Calculated properties

According to r²SCAN, intermetallic La5ScMg6 [Cmmm] has a volume of 30.1 Å³ per atom.
According to r²SCAN+rVV10, CuAl5Po8 [C2] has a volume of 33.0 Å³ per atom.